Al adatom layer on Al/Co-terminated CoAl(110) (0.91 nm² surface supercell) was studied in rev-vdW-DF2 (remark: not checked against measurements), where its ΔEf per adsorbate at 14.3 nm^-2 vs. Al(s), mean equals -0.50 eV and its ΔEf per adsorbate at 15.4 nm^-2 vs. Al(s), mean equals -0.44 eV.

tetragonal (P42/nmc) ZrO2 with Lu on 6.25% of the cation sites and compensating vacancies on 1.56% of the O sites (clamped to the polar phase's (111) plane at +2% biaxial strain, in its own lowest orientation, one quasi-random Zr30Lu2O63 cell) was studied in LDA (remark: not checked against measurements), where its shortest lattice parameter of the pseudocubic cell equals 5.074 angstrom, its middle pseudocubic lattice parameter equals 5.085 angstrom and its largest of the three pseudocubic cell lengths equals 5.160 angstrom.

Within scalar-relativistic CCSD(T), the isolated neutral Cl–Ar diatomic system (state: lowest found, energy reference: free atoms) (remark: not checked against measurements) is found to have an interaction energy at a separation of 1.1 Å of 56.17 eV, an interaction energy at a separation of 1.2 Å of 37.24 eV, an interaction energy at a separation of 1.3 Å of 25.55 eV, an interaction energy at a separation of 1.4 Å of 18.34 eV, an interaction energy at a separation of 1.5 Å of 13.49 eV and an interaction energy at a separation of 1.6 Å of 9.613 eV.

wurtzite AlN with 16.7% B on the cation sublattice (unstressed single-domain crystal, disorder represented by a single Al40B8N48 quasirandom cell) was studied in r²SCAN (remark: not checked against measurements), where its elastic tensor component C11 equals 436 GPa, its elastic tensor component C12 equals 145 GPa, its elastic tensor component C13 equals 118 GPa, its elastic tensor component C33 equals 401 GPa and its elastic tensor component C44 equals 133 GPa.

the cleavage of the Si–O bond by aqueous HF2⁻ in the SiF3-OSiF3 cluster model of SiO2 (microsolvated by 3 extra waters, 1 mol/L etchant, associative route) was studied in ωB97M-V/SMD//B3LYP-D4 (remark: this method missed its lab check; no saddle was found, so a constrained structure stands in for it), where its ΔE_elec of TS1 (Si–O formation, H transfer) vs. separated reactants equals -3.2 kJ/mol.

The band of the rock of NH2 bonded to Si (5 modes per cell) at the reacting site before the step N-H* + Hf(NMe2)4 → N-Hf(NMe2)3* + HNMe2 on β-Si3N4(0001) functionalized with NH2 at 6.0/nm² and NH at 6.0/nm² (1.5 nm² supercell) was studied in rev-vdW-DF2 (remark: such values missed their lab check in r2SCAN+rVV10), where its intensity-weighted average harmonic wavenumber equals 856 cm^-1.

A surface Mo atom (bonded to 10 Mo, and to Cl and W of the adsorbate; 0.1 Å above the adsorbate-free surface's top heavy atom) beside the adsorbed product of the step WCl5 → WCl4* + Cl* on uncovered (110) face of molybdenum (0.89 nm⁻² coverage) was studied in r²SCAN+rVV10 (remark: the product may have lower forms), where its shortest Mo–Mo bond length equals 2.62 angstrom, its largest bond length d(Mo–Mo) equals 3.18 angstrom, its substrate–adsorbate bond distance d(Mo–Cl) equals 2.53 angstrom and its substrate–adsorbate bond distance d(Mo–W) equals 3.16 angstrom.

Within HSE06, hydrogen interstitial close to the amorphous Al2O3/amorphous SiO2 interface (3.5 Å inside a-SiO2 from interface 2, coordinated by 1 O (q = +1) or 2 Al (q = -1), EF = EV of a-Al2O3, H2 molecule reference) (remark: one site in one model; not converged with the cell's size; its depth differs with its charge; not checked against measurements) is found to have a formation energy, charge state +1 of -2.83 eV.

Within PBEsol + Landauer transport, the bcc Nb(110) / fcc Rh(111) junction (listed from the bottom up, matched at 9:11 surface cells, strained by up to 0.3%, each crystal's close-packed rows turned from the last one's by 5°) (remark: the same calculation in r2SCAN missed its lab check; an idealized interface) is found to have a resistance-area product of 0.729 fΩ m², a mean electron reflection probability for incidence from the lower Nb of 56.5 %, an average reflection probability R for electrons incident from the upper Rh side of 62.7 % and a Landauer G/A of 0.8178 ×10¹⁵ S/m².

the gas-phase dissociation Sb(vinyl)Cl2 → Sb(vinyl)Cl + Cl was studied in r²SCAN-D4//ωB97X-D3(BJ) (remark: not checked against measurements), where its bond dissociation energy (BDE) at 0 K equals 3.32 eV.

the reaction RhO(CH2CHCH2)* → RhO* + CH2CHCH2* on Rh(111) was studied in harmonic transition-state theory on rev-vdW-DF2 (remark: this method missed its lab check on barriers), where its log10 of the forward rate constant in s⁻¹ at 200 °C equals 6.0, its log10 of the forward rate constant in s⁻¹ at 300 °C equals 7.1, its log10 of the forward rate constant in s⁻¹ at 400 °C equals 7.9 and its log10 of the reverse rate constant in s⁻¹ at 300 °C, per site at unit coverages equals 10.5.

Within harmonic transition-state theory on rev-vdW-DF2, the reaction cyclo[CCCHCHCH]* → CHCHCHCC* on Ni/Si-terminated NiSi(111) precovered with 13.0 Si per nm² (1.16 nm² surface supercell) (remark: this method missed its lab check on clean surfaces' barriers; the surface itself rearranges) is found to have a log10 of the forward rate constant in s⁻¹ at 200 °C of -9.7, a log10 of the forward rate constant in s⁻¹ at 300 °C of -5.7, a log10 of the forward rate constant in s⁻¹ at 400 °C of -2.9 and a 300 °C reverse rate constant, log10(k/s⁻¹) of 3.2.

A Hf vacancy defect in hafnon (HfSiO4) (charge +1, spin 1/2, about C1 symmetry, nucleus: Si with 4 O at 1.60 to 1.70 Å, 1.7 Å from the atom with the most spin) was studied in r²SCAN on HSE06 geometries (remark: the state is in doubt; the isotropic part lacks core polarization), where its isotropic HFCC of ²⁹Si equals 32.9 MHz and its ²⁹Si anisotropic hyperfine parameter b (with A∥ = a + 2b) equals -0.84 MHz.

Within r²SCAN, an In atom (bonded to 4 O; to 5 O without the defect; 2.59 Å from the defect) at an O vacancy (charge +2; the missing O was bonded to 2 In and 1 Ga; nearest metals In at 2.5 Å, In at 2.6 Å, Ga at 2.9 Å, Ga at 3.1 Å and In at 3.5 Å) in amorphous ternary oxide containing indium and gallium in a mole ratio of 3 to 1 (remark: such values missed their lab check, which had only other elements; a learned potential made the glass) is found to have a QCC C_Q for In-115 of 232 MHz and an asymmetry parameter η of the electric field gradient tensor of 0.88.

Within r²SCAN, a Zn atom (neighbours O at 1.96, 1.98, 2.01 and 2.05 Å; nearest metal Zn at 3.05 Å; 2.05 Å from the defect) at an O vacancy (charge +2; the missing O was bonded to 1 Ga and 3 Zn; nearest metals Zn at 2.1 Å, Zn at 2.4 Å, Ga at 2.5 Å, Ga at 2.9 Å and Zn at 3.2 Å) in amorphous InGaZnO_x (In/Ga/Zn molar ratio 1/3/6) (remark: not checked against measurements; a learned potential made the glass; the structure isn't a minimum in HSE06; includes a lasting rearrangement of the glass; without the cell's charged background, about 0.2 eV higher per unit of positive charge; with the core hole its sign may differ) is found to have an initial-state zinc 1s core-electron binding energy minus its mean value in the film without defects of 0.02 eV and an initial-state Zn 1s core-level shift (CLS) from the same atom's binding energy in the pristine structure of -0.59 eV.

Within RPBE, a dangling bond on an N atom bonded to two Ga and one Al, near SiO2/polar-Al0.25Ga0.75N interfaces (0.8 Å into the Al0.25Ga0.75N from interface 2, the N face, (000-1), of Al0.25Ga0.75N against SiO2, total charge 0, reaction: N• + H2 → N-H + H) (remark: one path at one site in one model; not checked against measurements) is found to have a reverse energy barrier of 0.62 eV.